Simulation summary

| crystal | symmetry | method | remark | result |
|---|---|---|---|---|
| monoclinic Tl2SeSO4F2 | Pm | SevenNet-0 (machine-learned potential) | - | highest zone-centre vibration of the computed cell 1037 cm⁻¹; energy of mixing from TlSeO2F and TlSO2F in the P21/m structure 4.102 meV/atom |
| CsK2HSe2O8 | Cm | MACE-MPA-0 (machine-learned potential) | - | highest zone-centre vibration of the computed cell 1990 cm⁻¹ |
| ZrGe5N8 | I-4 | PBEsol | - | highest zone-centre vibration of the computed cell 846.2 cm⁻¹ |
| monoclinic Cr4CP3 | C2 | MACE-MPA-0 (machine-learned potential) | - | highest zone-centre vibration of the computed cell 459.8 cm⁻¹ |
| cubic Mo4CrW3Mn4Al4 | P-43m | PBEsol | not the ground state | highest zone-centre vibration of the computed cell 352.0 cm⁻¹; Poisson's ratio (Hill average) 0.326; longitudinal speed of sound in a polycrystal 5.567 km/s; transverse speed of sound in a polycrystal 2.828 km/s; elastic Debye temperature 393.7 K |
| orthorhombic CoNi3In12 | Amm2 | PET-OMat-S (machine-learned potential) | - | highest zone-centre vibration of the computed cell 215.5 cm⁻¹; energy of mixing from CoIn3 and NiIn3 in the P42/mnm structure 0.600 meV/atom |
| tetragonal MgCuAgGeO4 | I-4 | SevenNet-0 (machine-learned potential) | - | highest zone-centre vibration of the computed cell 675.8 cm⁻¹ |
| Pd6InSb | I4/mmm | PET-OMAD-S (machine-learned potential) | - | highest zone-centre vibration of the computed cell 189.6 cm⁻¹ |
| Ca2Al7Ga | C222 | PET-MAD-S 1.6 (machine-learned potential) | - | highest zone-centre vibration of the computed cell 415.2 cm⁻¹ |
| Sb2Te3Se2 | Cm | SevenNet-l3i5+D3(BJ) (machine-learned potential) | doubtful: it relaxed to a cell whose proportions differ from the given one's by over 8% | highest zone-centre vibration of the computed cell 199.5 cm⁻¹; energy of mixing from Sb2Te5 and Sb2Se5 in the C2/m structure 6.890 meV/atom |
| tetragonal Mg2La4Ir5RhGa8 | I-42m | PET-OMAD-S (machine-learned potential) | - | highest zone-centre vibration of the computed cell 284.0 cm⁻¹; energy of mixing from MgLa2Ir3Ga4 and MgLa2Rh3Ga4 in the P-4m2 structure -2.055 meV/atom |
| Cu3AgCd2Si2S4Te4 | C2 | PET-OMAD-S+D3(BJ) (machine-learned potential) | - | highest zone-centre vibration of the computed cell 464.1 cm⁻¹; energy of mixing from Cu2CdSiS2Te2 and Ag2CdSiS2Te2 in the Fmm2 structure 2.712 meV/atom |
| orthorhombic La2LuNbO7 | Ama2 | SevenNet-0 (machine-learned potential) | - | highest zone-centre vibration of the computed cell 800.7 cm⁻¹ |
| monoclinic CsTaAsPO8 | Cm | PBEsol | - | highest zone-centre vibration of the computed cell 1203 cm⁻¹ |
| monoclinic Bi4Te4SO | P2/m | r²SCAN+D3(BJ) | - | highest zone-centre vibration of the computed cell 221.6 cm⁻¹ |
| ZrPtPd4 | F-43m | PBEsol | - | highest zone-centre vibration of the computed cell 358.6 cm⁻¹; Poisson's ratio (Hill average) 0.326; longitudinal speed of sound in a polycrystal 5.011 km/s; transverse speed of sound in a polycrystal 2.548 km/s; elastic Debye temperature 338.6 K |
| orthorhombic Cs2AgAuBr2Cl4 | Fmmm | MACE-MPA-0 (machine-learned potential) | - | highest zone-centre vibration of the computed cell 312.6 cm⁻¹; energy of mixing from Cs2AgAuCl6 and Cs2AgAuBr6 in the I4/mmm structure 2.467 meV/atom |
| monoclinic Tl16AlGa | C2/m | PET-MAD-S 1.6 (machine-learned potential) | - | highest zone-centre vibration of the computed cell 107.3 cm⁻¹; energy of mixing from Tl8Al and Tl8Ga in the I4/mmm structure 0.392 meV/atom |
| SrZnO2 | Cmcm | rigid-ion Morse (force field) | - | highest zone-centre vibration of the computed cell 749.4 cm⁻¹ |
| orthorhombic CsK2Li3Se3O12 | Imm2 | PBEsol | - | highest zone-centre vibration of the computed cell 949.0 cm⁻¹ |
| orthorhombic HfTi3N | Amm2 | PET-OMAD-S (machine-learned potential) | - | highest zone-centre vibration of the computed cell 563.4 cm⁻¹ |
| cubic Ag3AuSn4Sb4 | P-43m | optB88-vdW | - | highest zone-centre vibration of the computed cell 117.5 cm⁻¹; energy of mixing from AgSnSb and AuSnSb in the F-43m structure 1.328 meV/atom |
| monoclinic AlGa3Se3S2 | Cm | MACE-MPA-0 (machine-learned potential) | - | highest zone-centre vibration of the computed cell 316.5 cm⁻¹; energy of mixing from Al4Se3S2 and Ga4Se3S2 in the C2/m structure -31.13 meV/atom |
| tetragonal Ag4CuAuN2Te8 | P-4 | PET-MAD-S 1.6 (machine-learned potential) | - | highest zone-centre vibration of the computed cell 410.6 cm⁻¹ |